We ran harmonic transition-state theory on r²SCAN+rVV10//rev-vdW-DF2 on the reaction of adsorbed MoH2 with adsorbed H to produce adsorbed MoH and H2 on the Mo/N-terminated (001) surface of β-Mo2N (remark: the same calculation in rev-vdW-DF2 missed its lab check on barriers) and found that its log10 of the forward rate constant in s⁻¹ (200 °C, per site at unit coverages) is 2.8, its log10 of the forward rate constant in s⁻¹ (300 °C, per site at unit coverages) is 4.8, its log10 of the forward rate constant in s⁻¹ (400 °C, per site at unit coverages) is 6.1 and its log10 of the backward rate constant in s⁻¹ (300 °C, per site at unit coverages) is 13.1.
We ran PBE0-D3(BJ)/SMD//B3LYP-D4 with 12 explicit outer waters on the reaction [Cu(C2H3N3)(H2O)2]⁺ + C2H3N3 ⇌ [Cu(C2H3N3)2(H2O)]⁺ + H2O in aqueous solution (ligand, in any protonation state: 1,2,4-triazole) (remark: the same calculation in ωB97M-V/SMD missed its lab check; the method's mean absolute error on like measurements is 2.2 log units; a structure keeps a stray imaginary mode) and found that its log10 of the binding constant at 25 °C is 4.8.
We ran r2SCAN on an O atom (bonded to 3 In; 2.81 Å from the defect) at interstitial H (charge +1; as a hydroxyl; nearest metals In at 2.5 Å, In at 2.7 Å, In at 2.7 Å, In at 2.9 Å and In at 3.0 Å) in amorphous In-Ga oxide (In:Ga = 3:1) (remark: not checked against measurements; a learned potential made the glass; includes a lasting rearrangement of the glass; without the cell's charged background, about 0.2 eV higher per unit of positive charge; with the core hole its sign may differ) and found that its initial-state O 1s binding-energy shift (relative to its element's mean in the defect-free film) is -0.28 eV and its initial-state O 1s binding-energy shift (relative to the same atom without the defect) is -0.03 eV.
We ran RPBE on the Σ3(11-1)/(-1-15)[1-10] asymmetric tilt boundary of body-centered cubic tantalum (remark: the same calculation in r2SCAN missed its lab check) and found that its grain boundary energy is 0.563 J/m².
We ran r²SCAN+rVV10 + harmonic transition-state theory on rescaled r²SCAN geometries and vibrations on H migration by the interstitial mechanism in Ta2AlC (P63/mmc) (no tunneling, in the fastest direction, within the (001) plane, under 1 bar of H2, as if the solution stayed dilute and no compound formed) (remark: not checked against measurements) and found that its log10 of the permeability in atoms/(m s) (100 °C) is 7.6, its log10 of the permeability in atoms/(m s) (400 °C) is 12.7 and its log10 of the permeability in atoms/(m s) (800 °C) is 15.1.
When oxygen vacancy near the a-HfO2/a-InGaZnO4 interface (1.5 Å into the amorphous HfO2 from interface 2, total charge +1, reaction: H in the O vacancy → the vacancy + H on a nearby anion) is calculated with r²SCAN + transition-state theory with a kT/h prefactor (remark: one path at one site in one model; not checked against measurements), the log10 of the zero-point-corrected forward rate per second (at 125 °C) is 0.9, the log10 of the zero-point-corrected forward rate per second (at 400 °C) is 6.0, the log10 of the zero-point-corrected reverse rate per second (at 125 °C) is 5.2 and the log10 of the zero-point-corrected reverse rate per second (at 400 °C) is 8.6.
We ran HISS on the point defect Ru(C) in diamond (carbon) (net spin 1 μB at charge +1 and 0 μB at charge 0) (remark: from an extrapolated curve; such barriers missed their lab check, and real ones can be far lower) and found that its classical capture barrier from the configuration-coordinate curves (hole capture at charge 0) is 1.43 eV.
We ran r²SCAN ΔSCF on r²SCAN+rVV10 geometries on a surface Zr atom (bonded to 6 O, and to O of the adsorbate; 1.4 Å below the adsorbate-free surface's top heavy atom; one of 2 alike) beside reacted hexafluoroacetylacetone (enol) (split into C5HF6O2 (on Zr) and H (on O)) on pristine monoclinic ZrO2(-111) (coverage 0.75 per nm²) (remark: its lab check passed, but had no case like this; other products may be lower; less sure for a transition metal in a compound) and found that its core-level Zr 3d5/2 binding-energy shift (relative to the substrate's own line) is 0.11 eV, its initial-state part of the Zr 3d5/2 shift (relative to the substrate's own line) is 0.06 eV and its final-state (screening) part of the Zr 3d5/2 shift (relative to the substrate's own line) is 0.05 eV.